PBE gives TiTa4NbC6 [Cm] (-4.5% uniaxial strain along [010]) an a of 10.61 Å, a b-axis length of 3.010 Å, a c of 8.947 Å, a mass density of 12.01 g/cm^3, a mean nearest-neighbour (NN) spacing of 2.189 Å and a shortest bond length from C to its first coordination sphere of 2.176 Å.